DFT results

| crystal | symmetry | method | result |
|---|---|---|---|
| Na2WCl6 | P21/c | r2SCAN+U+rVV10 | W 5d orbital occupancy per atom 4.2; Cl 3p orbital occupancy per atom 5.5; barycentre of the filled part of the Cl 3p band referenced to the valence band edge Ev -2.47 eV |
| RbKHF | R3m | r2SCAN shifted to the HSE06 gap | n∞ 1.51; electronic contribution to the dielectric constant 2.28; refractive index at a wavelength of 589 nm 1.53; optical anisotropy Δn in the long-wavelength limit 0.000; birefringence at a wavelength of 589 nm 0.000; constringence 31 |
| Zr3Ru3Ge2B | P-62m | r2SCAN | enthalpy of formation -0.83 eV atom⁻¹ |
| barium calcium cobalt oxide BaCaCoO4 | P2_1/m | HSE06 | highest Co on-site moment magnitude within atom-centered spheres 3.02 μB; highest O on-site moment magnitude within atom-centered spheres 0.44 μB |
| CsSnI4 | Cmcm | r2SCAN+rVV10 | (ρλ)_max (worst transport axis) 592 ×10⁻¹⁶ Ω m² |
| magnesium iridium oxide MgIr2O6 | P4_2/mnm | r2SCAN | L* (CIELAB colour) 56; CIE a* 5; CIELAB b* -5; C*ab 7 |
| AlLiPo2 | I-42d | r2SCAN shifted to the HSE06 gap + spin-orbit coupling | n∞ 2.76; electronic contribution to the dielectric constant 7.60; refractive index at a wavelength of 589 nm 3.25; optical anisotropy Δn in the long-wavelength limit 0.044; birefringence at a wavelength of 589 nm 0.090; direct absorption onset at α = 1 μm⁻¹ 1.43 eV |
| S2Se3Y6 | C2/m | r2SCAN | (ρλ)_max (worst transport axis) 38.0 ×10⁻¹⁶ Ω m² |